{"formula": "KCl(110) on top of Sc₂S₃(001), lattice match 2", "xc": "r2SCAN+rVV10", "work of separation [J/m^2]": 0.636, "shortest film–substrate distance [angstrom]": 2.56, "interfacial dipole shift [eV]": -1.16}
{"formula": "Nb₃B₂(111) on top of Ta₃B₂(111), lattice match 2", "xc": "r2SCAN+rVV10", "work of separation [J/m^2]": 7.38, "shortest film–substrate distance [angstrom]": 1.87, "work function difference (Nb₃B₂ minus Ta₃B₂) [eV]": 0.528}
{"formula": "LaSb(100) on top of Ti₅Si₄(001)", "xc": "r2SCAN+rVV10", "work of separation [J/m^2]": 1.71, "shortest film–substrate distance [angstrom]": 2.63, "work function difference (LaSb minus Ti₅Si₄) [eV]": 0.381}
{"formula": "In(110) on top of YMg(110), lattice match 3", "xc": "r2SCAN+rVV10", "work of separation [J/m^2]": 2.02, "shortest film–substrate distance [angstrom]": 3.01, "work function difference (In minus YMg) [eV]": 0.386}
{"formula": "P6/mmm SrAg5(10-10) on P-3m1 CaMg2N2(0001)", "xc": "r2SCAN+rVV10", "remark": "this method failed a lab check: work of separation", "work of separation [J/m^2]": 0.982}
{"formula": "Fm-3m HfC(100) on Pmn21 AgCd2GaS4(100), fit 2", "xc": "r2SCAN+rVV10", "remark": "this method failed a lab check: work of separation", "work of separation [J/m^2]": 0.736}
{"formula": "Sb(0001) on Ta2C(0001) (anti-CdI2 structure)", "xc": "r2SCAN+rVV10", "work of separation [J/m^2]": 1.95, "work of adhesion (capped at twice the metal surface energy) [J/m^2]": 0.601, "Young's contact angle [°]": 0, "film–substrate separation [angstrom]": 2.40}
{"formula": "Ag₃Sn(001) on top of Mo₃B₂(100)", "xc": "r2SCAN+rVV10", "work of separation [J/m^2]": 2.72, "shortest film–substrate distance [angstrom]": 2.27, "work function difference (Ag₃Sn minus Mo₃B₂) [eV]": -0.120}